DFT results

compound  system  method  remark  chain tilt angle from the surface normal [degrees]
bare (111)-oriented aluminum surface  ordered monolayer of the thiol C10H5F17S (R-SH → RS* + ½ H2, R = 1H,1H,2H,2H-perfluorodecyl), surface density 2.9 molecules per nm², 1 in each cell  rev-vdW-DF2  this kind of calculation missed its lab check; such tilts were far too large  49
bare (0001)-oriented rhenium surface  ordered monolayer of the carboxylic acid C9H18O2 (R-COOH → RCOO* + ½ H2, R = octyl), surface density 3.81 molecules per nm², 1 in each cell  rev-vdW-DF2  this kind of calculation missed its lab check; such tilts were far too large  51
bare (110)-oriented tantalum surface  ordered monolayer of the alkyne C12H5F17 (R-C≡CH → RCC* + ½ H2, R = 1H,1H,2H,2H-perfluorodecyl), surface density 2.61 molecules per nm², 1 in each cell  rev-vdW-DF2  this kind of calculation missed its lab check; such tilts were far too large  46
bare rutile TiO2(110)  ordered monolayer of the alcohol C8H18O (R-OH → RO* + H*, R = octyl, H* on a surface anion), 2.61 molecules per nm², 1 per cell  rev-vdW-DF2  this kind of calculation missed its lab check; sensitive to the slab's thickness; such tilts were far too large  64